Calculated properties

Within DFT (r2SCAN), Hf2FeIr9 in P4/mmm is found to have an elastic constant (C11) of 442 GPa, an elastic constant (C12) of 230 GPa, an elastic constant (C13) of 232 GPa, an elastic constant (C33) of 451 GPa, an elastic constant (C44) of 209 GPa and an elastic constant (C66) of 218 GPa.